DFT results

Formula, Symmetry, Functional, net spin moment [Bohr magnetons per atom]
KAu3In4, P4/mmm, r2SCAN, 0.00